Calculated properties

Within r²SCAN+rVV10, amorphous Te0.4As0.38Ge0.22 (remark: a learned potential made the glass) is found to have a ⟨Z*⟩ of As of 0.18 e, a ⟨Z*⟩ of Ge of 1.87 e and a ⟨Z*⟩ of Te of -1.12 e.

amorphous Si0.69Zr0.16Al0.15Ox was studied in r²SCAN+rVV10 (remark: a learned potential made the glass), where its ⟨Z*⟩ of Al equals 2.81 e, its ⟨Z*⟩ of O equals -1.78 e, its ⟨Z*⟩ of Si equals 3.34 e and its ⟨Z*⟩ of Zr equals 4.30 e.

Within r²SCAN with HSE06's shift, amorphous Ga0.59Sn0.41Ox (remark: a learned potential made the glass) is found to have a refractive index at a wavelength of 633 nm of 1.992.

Within r²SCAN+rVV10, amorphous AlBOx (Al:B = 74:26) (remark: a learned potential made the glass; this method failed its lab check; its conductivities tend to be low) is found to have a 100 K thermal conductivity by the Allen-Feldman (AF) method of 0.486 W m-1 K-1, a 150 K thermal conductivity by the Allen-Feldman (AF) method of 0.759 W m-1 K-1, a 200 K thermal conductivity by the Allen-Feldman (AF) method of 0.969 W m-1 K-1, a 250 K thermal conductivity by the Allen-Feldman (AF) method of 1.13 W m-1 K-1, a 400 K thermal conductivity by the Allen-Feldman (AF) method of 1.39 W m-1 K-1 and a 500 K thermal conductivity by the Allen-Feldman (AF) method of 1.48 W m-1 K-1.

amorphous Se0.47Ge0.31Sb0.22 was studied in r²SCAN+rVV10 (remark: a learned potential made the glass), where its mass density equals 5.06 g/cm^3.

amorphous Se0.56As0.31Si0.13 was studied in r²SCAN+rVV10 (remark: a learned potential made the glass), where its harmonic heat capacity at 100 K equals 0.223 J/(g K), its harmonic heat capacity at 150 K equals 0.272 J/(g K), its harmonic heat capacity at 200 K equals 0.299 J/(g K), its harmonic heat capacity at 250 K equals 0.314 J/(g K), its harmonic heat capacity at 300 K equals 0.324 J/(g K) and its harmonic heat capacity at 400 K equals 0.335 J/(g K).

Within hybrid DFT (HSE06), Ce on In's site in amorphous InGaZnO4 (mean over sites) (remark: this method failed its lab check; a learned potential made the glass) is found to have a (0/+1) level relative to the valence band maximum of 2.24 eV and a (0/+1) level's depth below the conduction band minimum of 0.43 eV.

Within r²SCAN+rVV10, amorphous Sn50Ge30W20 oxide (remark: a learned potential made the glass) is found to have a harmonic heat capacity at 100 K of 0.168 J/(g K), a harmonic heat capacity at 150 K of 0.242 J/(g K), a harmonic heat capacity at 200 K of 0.300 J/(g K), a harmonic heat capacity at 250 K of 0.345 J/(g K), a harmonic heat capacity at 300 K of 0.379 J/(g K) and a harmonic heat capacity at 400 K of 0.426 J/(g K).